Computed values

Formula; Space group; Case; Method; Remark; Result
CH2F2* on Ir(211); -; -; rev-vdW-DF2; this method missed its lab check on binding energies; "ΔG_ads (harmonic approximation, 200 °C, 10 Pa) 0.79 eV; ΔG_ads (harmonic approximation, 300 °C, 10 Pa) 1.00 eV; ΔG_ads (harmonic approximation, 400 °C, 10 Pa) 1.20 eV"
Ta_6 on clean β-Mo2N(001); -; most stable configuration found, no reaction with the surface; DFT-PBEsol; "the same calculation in r2SCAN+rVV10 missed its lab check; a larger cell may hold a lower, longer shape; rests on an intact structure that is metastable against reacting with the surface"; "binding energy per atom relative to isolated adatoms (positive = bound) 0.80 eV; dissociation energy for loss of one atom as an isolated adatom 1.19 eV; formation energy per atom relative to the bulk metal 1.06 eV; Eb/n relative to isolated gas-phase atoms (positive = bound) 7.87 eV; E_frag (4 + 2 atoms, fragments adsorbed) 1.65 eV; E_frag (3 + 3 atoms, fragments adsorbed) 2.41 eV"
(NH2 + H)/AlN(10-10) at full coverage (one NH2 atop each surface Al, one H atop each surface N); -; band of the antisymmetric C-H stretch of CH3 bonded to Si (6 modes per cell) at the reacting site after the step N-H* + SiMe3(NMe2) → N-SiMe3* + HNMe2, A_cell = 0.9 nm²; r²SCAN+rVV10; "not checked against measurements; the product may have lower forms"; per-cell infrared absorption intensity for light polarized normal to the surface 24 km/mol
an O vacancy with added H and F near the interface of amorphous HfO2 on amorphous InGa3Zn2O8; -; 0.7 Å into the amorphous InGa3Zn2O8 from interface 1; HISS; "one site in one model; one charge is only metastable; the passivant doesn't stay bonded at the defect; the same calculation in HSE06 missed its lab check"; (+2/+1) charge transition level above the VBM of amorphous InGa3Zn2O8 4.87 eV
gaseous InMe2(CH2tBu); -; -; PBE0-D3(BJ); -; "d_min(In-C), central atom to ligand 2.167 Å; maximum In-C distance between the central atom and its ligands 2.178 Å; intrinsic atomic orbital charge on the central In 0.96 e; central-atom In charge from Bader charge analysis 1.22 e"
single gas-phase pair of neutral Os atoms; -; for the lowest-energy unrestricted determinant found; scalar-relativistic r²SCAN; -; "⟨S²⟩ at 1.6 Å 2.01; ⟨S²⟩ at 1.8 Å 2.02; ⟨S²⟩ at 2 Å 6.05"
atomic H adsorbed on 4H-SiC(0001), with one OH on each top Si atom; -; θ = 1.02 nm⁻²; r²SCAN+rVV10; an idealized termination; "net atoms-in-molecules (Bader) charge on the adsorbate 0.01 e; ΔE_vac on adsorption 0.03 eV; unsigned net spin moment of the adsorbate by Hirshfeld population analysis 0.91 Bohr magnetons"
clean Si(001)-(2×1) with its surface layer replaced by Ge; -; neutral Sn atom on Si's site, lateral cell area of 2.36 nm²; r²SCAN+rVV10; this method missed its lab check; "energy of the atom in the second layer relative to the ninth layer -0.37 eV; energy of the atom in the third layer between the dimer rows relative to the ninth layer -0.27 eV; energy of the atom in the third layer under a dimer row relative to the ninth layer -0.18 eV; energy change on moving the atom from the ninth to the fourth layer, between dimer rows -0.20 eV; E_seg, 9th → 4th layer, under a dimer row (negative if favorable) 0.05 eV; segregation energy to the 6th atomic layer from the 9th (negative = energetically favored) -0.02 eV"
HfZrO4; Pc; Al on Zr's site, an ordered alloy, in its lowest form at each charge; DFT (r2SCAN); not checked against measurements; "relaxation volume of the defect with charge -1, electron chemical potential at the VBM -2.5 Å^3; relaxation volume in charge state -1 with the Fermi level at the conduction band minimum -4.6 Å^3; rate of change of the formation energy with equibiaxial tensile strain in (001), charge -1, Fermi level at the top of the valence band 48 meV/%; strain coefficient of the formation energy for uniaxial stress along [100], tension positive, charge state q = -1, EF = VBM 1 meV/%"
GaAs; F-43m; ordered alloy with S on 1 of 8 As sites, neutral Ga8As7S cell of symmetry F-43m, in tension along [111], other stresses relaxed; DFT (r2SCAN); -; "lateral strain ε_lat normal to the plane containing the load axis and [1-10] at 11.9% longitudinal tensile strain -1.9 %; lateral strain ε_lat normal to the plane containing the load axis and [1-10] at 12.5% longitudinal tensile strain -1.9 %; lateral strain ε_lat normal to the plane containing the load axis and [1-10] at 15% longitudinal tensile strain -2.1 %"
ClF3 adsorption on Si(100)-2×1 with a single F on each atom of every dimer; -; intact molecule, surface coverage 0.85 nm^-2; HSE06-D3//r²SCAN+rVV10; "not checked against measurements; at best metastable, as a reacted form is lower in r2SCAN+rVV10"; adsorption energy, negative when adsorption is favourable -0.42 eV
P substituting for Ni at the Σ3 (111)[1-10] symmetric tilt grain boundary in CsCl-type NiAl; -; 7.04 solute atoms per nm²; DFT (r2SCAN); the solute changed the boundary's structure; "minimum P-Ni internuclear distance 2.19 Å; minimum P-Al internuclear distance 2.70 Å; Bader charge of the P solute -1.51 e; GB expansion along the plane normal, referenced to the clean GB 0.76 Å"
pseudomorphic Al0.25Ga0.75N on GaN(0001); -; "N atom (bonded to 1 Al at 1.89 Å and 3 Ga at 1.95 Å; 5.1 Å from the defect's centre; 4.2 Å into the Al0.25Ga0.75N from the interface at the N face (000-1) of GaN) at an N vacancy (charge 0; spin moment 1 μB; 0.9 Å into the GaN from the interface at the N face (000-1) of GaN) in a stack"; r²SCAN ΔSCF on HSE06 geometries; "atoms' shifts narrowly missed their lab check; one small model of the interface; the alloy is an ordered stand-in; the mean of any spin-split line; includes this model's interface dipole"; N 1s binding energy shift referenced to the average in the interior of defect-free GaN -0.08 eV
wurtzite GaN; -; N_{i}–N_{i} pair, charge +1, spin 1/2, about C1 symmetry, nucleus: Ga with 4 N at 1.91 to 1.96 Å, 2.45 Å from the atom with the most spin; DD-PBE0 on HSE06 geometries; -; "⁶⁹Ga quadrupole coupling constant 20.8 MHz; ∫(ρ↑ − ρ↓) dV over the atom's Voronoi cell 0.009 electrons"
OH-terminated amorphous Al2O3 (7.2 OH nm⁻²); -; dicarbonyl(cyclopentadienyl)cobalt adsorbed, cell footprint 1.11 nm², gas pressure set to 10 Pa; transition-state theory on optB88-vdW//r²SCAN+rVV10; "not checked against measurements; includes a surface proton's move; one patch of a glass that a learned potential made; the slab has a lower form"; log10(equilibrium coverage) of the molecularly adsorbed species at 250 °C, as a fraction of sites and with reactions neglected -5.7
zinc-blende ZnTe; -; N_{i}; r²SCAN+rVV10; "the spin is unsure; a lower state may be missing"; "unpaired-spin count for q = 0 1; unpaired-spin count for q = -1 0.0; unpaired-spin count for q = -3 0.0; local magnetic moment on the N atom in charge state 0, within its PAW sphere 0.46 Bohr magnetons"
N on O's site in amorphous In-Ga-Zn oxide (In:Ga:Zn = 3:2:1); -; at an O site originally bonded to Ga at 1.88 Å, Zn at 1.98 Å, In at 2.36 Å, In at 2.58 Å; HISS; "a learned potential made the glass; not checked against measurements, and a related check on crystals missed; a single hole may be bound too weakly; one site in one model"; "Ec − ε(+/0) 1.43 eV; Ec − ε(0/−) 1.37 eV; ε(+/0) − Ev 1.88 eV; ε(0/−) − Ev 1.94 eV"
Al2O3-covered 4H-SiC(0001); -; "Al atom (bonded to 3 O at 1.80 to 1.88 Å and 1 C at 1.99 Å; 3.1 Å from the defect's centre; 0.9 Å into the amorphous Al2O3 from the interface at the C face (000-1) of 4H-SiC) at a C dangling bond (backed by three Si) (charge 0; spin moment 1 μB; 1.1 Å into the 4H-SiC from the interface at the C face (000-1) of 4H-SiC) in a stack"; PBEsol ΔSCF on HSE06 geometries; "atoms' shifts narrowly missed their lab check; one small model of the interface; the mean of any spin-split line; the frozen core made Al's shifts 12% off in test molecules"; aluminum 2p binding energy minus its average over the interior of the amorphous Al2O3 lacking the defect -0.45 eV
the aqueous oxidation of the Ge-Si bond of Ge(GeH3)2(OH)-SiH3 (a cluster model of SiGe) by peracetic acid; -; 3 further explicit waters, etchant at 1 mol/L, multistep oxidation; r²SCAN-D4/SMD//B3LYP-D4; "this method missed its lab check; the change with temperature is unreliable; the vibrations don't confirm a saddle; ωB97M-V's barriers for Ge and SiGe are far above those from measured etch rates"; per-bond log10 TST rate (rate in s⁻¹) for 1 M etchant at T = 80 °C 1.0
gas-phase reaction AlMe2(tBu) → AlMe2 + tBu; -; -; a collision-limit estimate on r²SCAN-D4//PBE0-D3(BJ); not checked against measurements; "upper-limit estimate of log10(k∞ / s⁻¹) at T = 200 °C -9.0; upper-limit estimate of log10(k∞ / s⁻¹) at T = 300 °C -4.1; upper-limit estimate of log10(k∞ / s⁻¹) at T = 400 °C -0.7"
In-Ga-Zn oxide (amorphous, 1:3:2 metal atomic ratio); -; "O vacancy (charge +1; the missing O was bonded to 1 In, 1 Ga and 1 Zn; nearest metals Zn at 1.7 Å, Ga at 1.9 Å, In at 2.6 Å, Ga at 3.0 Å and Ga at 3.0 Å)"; hybrid DFT (HSE06); "not checked against measurements; a learned potential made the glass"; excess energy over the mean of the next higher and next lower charge states (positive means never the ground state) 0.67 eV
Mg-decorated Σ5 (210)[001] symmetric tilt grain boundary in bcc Mo; -; areal solute density 1.13 atoms/nm²; DFT-PBEsol; the same calculation in r2SCAN missed its lab check; minimum segregation energy over all sites, relative to the most stable bulk Mo site (negative if bound) -0.52 eV
CH3CHCC adsorbate on the Co/Si-terminated CoSi2(110) facet; -; -; rev-vdW-DF2; this method missed its lab check; ΔE_form (ref. CH4(g) and H2(g)) 4.61 eV
amorphous InGaZnO4 of low density (4.75 g/cm³); -; Zn atom (bonded to 4 O at 1.89 to 2.10 Å), defect-free, quenched sample 8; DFT (r2SCAN); "such values missed their lab check; a learned potential made the glass"; "⁶⁷Zn quadrupolar coupling constant C_Q -21.2 MHz; quadrupolar asymmetry 0.71"
amorphous SiOCN network in which 11% of the atoms are hydrogen (simulation cell Si40O40N18C10H14); -; reaction Si-C + H2O → Si-OH + H-C of one molecule with one Si-C bond, at one 1.88 Å bond picked as typical, with the attacked Si bonded to 2 O, 1 N and 1 C, and the leaving C to 4 Si at angles of 105°, 111° and 122° to the bond, at the transition state; r²SCAN+rVV10; the glass is a bond-switching model; "Bader atomic charge Q of the attacked silicon centre 3.13 e; Bader charge on the leaving C atom -2.52 e; AIM charge on the oxygen atom from the reactant molecule -1.38 e; q_Bader(transferred H) 0.43 e"
the gas-phase reaction Cu(hfac)(C2Me2) → Cu(hfac) + butyne; -; C2Me2: 2-butyne, butyne: 2-butyne, hfac: hexafluoroacetylacetonato; PBE0-D3(BJ); -; "r(Cu-C), leaving ligand, reactant geometry 1.939 Å; total Wiberg-Mayer bond order to the dissociating ligand 0.70; Σq_Bader over the atoms of the leaving ligand, reactant state 0.02 e; electronic dissociation energy with fragments kept at their geometries in the reactant 223 kJ mol⁻¹"
gaseous AlH2F; -; 10 Pa partial pressure, N2 buffer gas at 100 Pa; unimolecular rate theory on CCSD(T)//PBE0-D3(BJ); the same calculation in ωB97M-V missed its lab check on main-group rates; "lg(k/s⁻¹) at 100 °C, total for one-step unimolecular decomposition -35.0; lg(k/s⁻¹) at 200 °C, total for one-step unimolecular decomposition -25.1; lg(k/s⁻¹) at 300 °C, total for one-step unimolecular decomposition -18.7; lg(k/s⁻¹) at 400 °C, total for one-step unimolecular decomposition -14.2"
α-quartz SiO2; -; As_{Si}–N_{O} pair, charge -1, spin 1/2, about C1 symmetry, nucleus: O with 1 Si at 1.61 Å and 1 As at 1.80 Å, 1.8 Å from the atom with the most spin; hybrid DFT (HSE06); this charge is never the stable one; p-orbital spin population in the atom's PAW sphere 0.018 electrons
W-O bond breaking by OH⁻(aq) in WO3 modeled as a WO2(OH)-OWO2OH cluster; -; with 3 extra water molecules treated explicitly, 1 mol L⁻¹ etchant, via hydrolysis; DLPNO-CCSD(T)/CBS//B3LYP-D4 plus ωB97M-V/SMD solvation; "this method missed its lab check; includes the metal's uptake of water; the metal may hold too few waters; forms with a further bridge, which can be much lower, were left out"; "ΔGRC relative to isolated reactants (T = 25 °C) -117.5 kJ mol⁻¹; free energy change from the separate reactants to the W-O bond-breaking transition state at 25 °C -57.4 kJ mol⁻¹; free energy of the product complex with respect to the isolated reactants at 25 °C -67.1 kJ mol⁻¹"
interstitial H near the interface of nitrided SiO2 on 4H-SiC(11-20); -; on the a-SiO2 side, 5.5 Å from interface 1, bonds: 1 O at charge +1, 1 Si at charge -1; TASK; "one site in one model; its depth differs with its charge; the same calculation in HSE06 missed its lab check"; effective correlation energy U for defect charge q = 0 -0.78 eV
gas-phase reaction HfCp2Cl2 + SiH3OH → Hf(OSiH3)CpCl2 + CpH; -; "second reactant: a molecular model of a lone silanol, in its smallest model; surface modeled: silica"; ωB97M-V//ωB97X-D3(BJ); "not checked against measurements; part of the path wasn't followed, so the barrier may be higher"; ΔH‡(298 K) relative to separated reactants on the singlet surface 59.4 kJ mol⁻¹
otherwise clean GaN(10-10), with one Al atom in the nearest like top site that isn't bonded to the site; -; reaction H* + H* → H2(g) (recombinative desorption) at two bonded surface atoms (Ga-H and N-H), 1.32 nm² cell; r²SCAN+rVV10; -; "zero-point vibrational energy correction to the barrier height -0.15 eV; change in zero-point energy on reaction to the separated products -0.24 eV"